When rock-salt YSe [Fm$\bar{3}$m] (-3% biaxial strain in the (001) plane, other dimensions held) is calculated with DFT-PBEsol, the nearest-neighbor distance averaged over all atoms is 2.757 angstrom, the min. Y–1NN distance is 2.757 angstrom and the first-shell Y bond distance (max.) is 2.842 angstrom.
We ran DFT-PBEsol on Co$_2$PdGe [Fm$\bar{3}$m] (remark: without LO-TO splitting) and found that its ω$_{max}$(Γ) is 246 cm⁻¹.
When PbZnZr$_2$O$_6$ [P4/mmm] is calculated with HSE06@PBE (remark: doubtful: the step to a band edge, which was taken from another method's bands, may not hold here), the theoretical band gap is 1.14 eV.
We ran PET-OMAD-S+D3(BJ) (machine-learned potential) on ordered CdI$_{1.5}$Cl$_{0.5}$ [R$\bar{3}$m] and found that its elastic modulus C$_{44}$ is 8.20 GPa and its Poisson's ratio (Voigt–Reuss–Hill average) is 0.274.
When NiCuAl$_2$ [P4/mmm] (-2% biaxial strain in the (001) plane) is calculated with DFT-PBEsol, the average DOS within approximately ±0.2 eV of the Fermi level is 0.222 states/eV per atom and the ⟨v$_F$⟩ is 8.907 10⁵ m/s.
We ran SevenNet-0 (machine-learned potential) on ScInAl2O6 [R3] and found that its K$_0$ is 171 GPa.
When Sr$_2$CuTl$_2$O$_6$ [Cmce] (-2.4% uniaxial strain along [010]) is calculated with DFT-PBEsol, the average DOS within approximately ±0.4 eV of the Fermi level is 0.141 states/eV per atom, the energy relative to the unstrained structure is 2.709 meV per atom and the uniaxial stress (tension positive) is -2.444 GPa.
When B5P3Sb2 [R3m] is calculated with PBE0, the theoretical band gap is 1.55 eV.
We ran DFT-r2SCAN on Sn$_2$SO$_3$ [R$\bar{3}$m] and found that its heat of formation is -1.36 eV per atom.
We ran vdW-DF2 on MgCoO$_2$ [R$\bar{3}$m] (at 8 GPa) and found that its DOS at the Fermi level is 0.673 states/eV per atom, its ⟨v$_F$⟩ is 1.297 10⁵ m/s, its near-E$_F$ spin polarization is -100 % and its largest local magnetic moment (spin contribution) is 2.561 μB.
We ran DFT-r2SCAN on TiNb$_4$CN$_4$ [C2/m] and found that its a is 10.34 angstrom, its b lattice parameter is 3.099 angstrom, its unit cell dimension c is 7.637 angstrom, its density is 7.614 g/cm3, its nearest-neighbor distance averaged over all atoms is 2.155 angstrom and its conventional unit cell angle β is 119.7 deg.
We ran BLYP on Sc2V2NiCu [P4/mmm] (remark: doubtful: it includes the strain energy of another functional's geometry) and found that its heat of formation is -0.01 eV per atom.